Simulation summary

Within rev-vdW-DF2//r2SCAN+rVV10, the reaction Mo(NMe2)4 → Mo(NMe2)3* + NMe2* (with further changes of bonds; Mo(NMe2)4 = tetrakis(dimethylamido)molybdenum) on w-CoO(0001) with a bridging OH density of 5.7 × 10¹⁴ cm⁻² (Co native oxide model) (cell footprint 1.40 nm²) (remark: not checked against measurements; other bonds change too; this method nearly closes the oxide's gap) is found to have a reaction energy (from the separated reactants to the adsorbed products) of -2.55 eV. Within r2SCAN+rVV10, the reaction F* + BF2* → BF3 (ligand's removal by a reducing agent's fragment; following BF3 → BF2* + F*; the grafted B is bonded to two Mo of the surface) on Mo(110) surface, no adsorbates or surface termination groups (cell cross-section 1.12 nm² parallel to the surface) (remark: not checked against measurements) is found to have a reaction energy (to the separated products) of 0.85 eV, a reaction energy (to the adsorbed products, before desorption) of -0.04 eV and a desorption energy of the gaseous product of 0.89 eV. CH3CH2CH2CH2(ads) → CH3CH2CHCH2(ads) + H(ads) on the Ru(10-11) surface was studied in optB88-vdW//rev-vdW-DF2 (remark: not checked against measurements), where its reaction energy (each species adsorbed separately) equals -0.45 eV. Within optB88-vdW//rev-vdW-DF2, the elementary step *WO2Cl2 + *SiH3 → *WO2Cl + *SiH3Cl on the W(110) surface (remark: this method puts whole depositions too far uphill; a pose with a barely broken bond is lower) is found to have a reaction energy (each species adsorbed separately) of 0.20 eV.